First-principles data

- low-density non-crystalline InGaZnO$_4$ (mass density 5.53 g/cm³), In atom (bonded to 4 O; 3.66 Å from the defect) at interstitial H (charge +1; as a hydroxyl; nearest metals Zn at 2.4 Å, Zn at 2.5 Å, Zn at 2.7 Å, In at 3.1 Å and Ga at 3.4 Å): DFT (r2SCAN) (remark: not checked against measurements; a learned potential made the glass; includes a lasting rearrangement of the glass; without the cell's charged background, about 0.2 eV higher per unit of positive charge; with the core hole its sign may differ) initial-state indium 1s core-electron binding energy minus its mean value in the film without defects 0.37 eV, In 1s BE shift (initial state only, same atom, defective minus pristine) 0.17 eV
- a-SiO$_2$ slab with a surface OH concentration of 4.1 per nm², reaction O-H* + WF6 → O-WF5* + HF (first ligand exchange), 1.45 nm² cell: HSE06-D3(BJ)//r2SCAN+rVV10 (remark: one patch of a glass that a learned potential made) calculated energy gap of the unreacted thin slab including surface states 7.32 eV, E$_{HOMO}$ (slab, vs. vacuum, before reaction) -9.09 eV, lowest unoccupied eigenvalue of the slab prior to the step (E$_{vac}$ = 0) -1.78 eV, calculated E$_{gap}$ (thin slab, incl. surface states, after reaction, any gas product removed) 4.19 eV, vacuum-referenced highest occupied level of the reacted slab once any volatile product has desorbed -9.37 eV, E$_{LUMO}$ − E$_{vac}$ of the slab after reaction, with any gaseous byproduct removed -5.18 eV